First-principles data

CuF6Li3 in No. 148 was studied in r²SCAN (remark: the magnetic order is undecided), where its largest atom-resolved magnetic moment equals 1.22 μB, its saturation magnetisation μ_0M_s equals 0.00 T and its energy advantage of parallel spin alignment over the best alternative arrangement equals -1 meV per magnetic atom. Within r²SCAN, inverse Heusler Fe2GeRh is found to have a largest atom-resolved magnetic moment of 3.02 μB, a saturation magnetisation μ_0M_s of 1.25 T, an absolute DOS spin polarization at EF of 22 % and an energy advantage of parallel spin alignment over the best alternative arrangement of 136 meV per magnetic atom. Within r²SCAN, Fe4Ga in No. 87 is found to have a largest atom-resolved magnetic moment of 2.74 μB, a saturation magnetisation μ_0M_s of 1.99 T, an absolute DOS spin polarization at EF of 48 % and an energy advantage of parallel spin alignment over the best alternative arrangement of 176 meV per magnetic atom. Within r²SCAN, CaLaCrTiO6 in Cm is found to have a largest atom-resolved magnetic moment of 2.32 μB, a saturation magnetisation μ_0M_s of 0.00 T and an energy advantage of parallel spin alignment over the best alternative arrangement of -20 meV per magnetic atom. CrO6SbTi in No. 102 was studied in r2SCAN+U, where its largest atom-resolved magnetic moment equals 2.43 μB, its saturation magnetisation μ_0M_s equals 0.00 T and its energy advantage of parallel spin alignment over the best alternative arrangement equals -3 meV per magnetic atom. CrSbO4 (chromium antimonate) in No. 65 was studied in r2SCAN+U, where its largest atom-resolved magnetic moment equals 2.44 μB, its saturation magnetisation μ_0M_s equals 0.00 T and its energy advantage of parallel spin alignment over the best alternative arrangement equals -2 meV per magnetic atom. Ca5Zn3 in No. 140 was studied in r²SCAN, where its largest atom-resolved magnetic moment equals 0.19 μB, its saturation magnetisation μ_0M_s equals 0.02 T, its absolute DOS spin polarization at EF equals 5 % and its energy advantage of parallel spin alignment over the best alternative arrangement equals 10 meV per magnetic atom. Within r²SCAN, GeRuV2 in No. 216 is found to have a largest atom-resolved magnetic moment of 1.87 μB, a saturation magnetisation μ_0M_s of 0.41 T, an absolute DOS spin polarization at EF of 87 % and an energy advantage of parallel spin alignment over the best alternative arrangement of 57 meV per magnetic atom. Within r2SCAN+U, CuMg2O8V2 in No. 14 (remark: the magnetic order is undecided) is found to have a largest atom-resolved magnetic moment of 0.71 μB, a saturation magnetisation μ_0M_s of 0.08 T and an energy advantage of parallel spin alignment over the best alternative arrangement of 0.0 meV per magnetic atom. GdCu4Ga in Cmmm was studied in r²SCAN, where its largest atom-resolved magnetic moment equals 7.11 μB, its saturation magnetisation μ_0M_s equals 0.00 T, its absolute DOS spin polarization at EF equals 0.00 % and its energy advantage of parallel spin alignment over the best alternative arrangement equals -25 meV per magnetic atom. Within r²SCAN, AlOZr3 in No. 221 (remark: the magnetic order is undecided) is found to have a largest atom-resolved magnetic moment of 0.09 μB, a saturation magnetisation μ_0M_s of 0.10 T, an absolute DOS spin polarization at EF of 5 % and an energy advantage of parallel spin alignment over the best alternative arrangement of 1 meV per magnetic atom. Se2Y3 in No. 166 was studied in r2SCAN+rVV10, where its largest atom-resolved magnetic moment equals 0.19 μB, its saturation magnetisation μ_0M_s equals 0.09 T, its absolute DOS spin polarization at EF equals 37 % and its energy advantage of parallel spin alignment over the best alternative arrangement equals 5 meV per magnetic atom. Within r²SCAN, Sr4Cd2N in I41/amd is found to have a largest atom-resolved magnetic moment of 0.14 μB, a saturation magnetisation μ_0M_s of 0.00 T and an absolute DOS spin polarization at EF of 0.00 %. CrCuTe2 in No. 160 was studied in r²SCAN (remark: the magnetic order is undecided), where its largest atom-resolved magnetic moment equals 3.27 μB, its saturation magnetisation μ_0M_s equals 0.37 T, its absolute DOS spin polarization at EF equals 68 % and its energy advantage of parallel spin alignment over the best alternative arrangement equals 4 meV per magnetic atom. Li4Ni3O16Te2Ti3 in No. 8 was studied in r²SCAN, where its largest atom-resolved magnetic moment equals 1.62 μB, its saturation magnetisation μ_0M_s equals 0.00 T and its energy advantage of parallel spin alignment over the best alternative arrangement equals -7 meV per magnetic atom. CaCuO7V2 in No. 14 was studied in r2SCAN+U, where its largest atom-resolved magnetic moment equals 0.71 μB, its saturation magnetisation μ_0M_s equals 0.00 T and its energy advantage of parallel spin alignment over the best alternative arrangement equals -3 meV per magnetic atom.